DFT results

Q: What does PBEsol give for the Hᵢ defect in hexagonal VTa₂B₆ (P6/mmm, hexagonal)?
A: The binding energy Eb of one inserted H atom is -2.18 eV, the ΔV on adding one H atom is 2.7 Å³ and the change in total magnetic moment of the cell on adding one H atom is 0.00 μ_B.

Q: What does r2SCAN give for the Hᵢ defect in chalcopyrite lithium indium ditelluride?
A: The binding energy Eb of one inserted H atom is -1.54 eV, the ΔV on adding one H atom is 19.6 Å³ and the change in total magnetic moment of the cell on adding one H atom is 1 μ_B.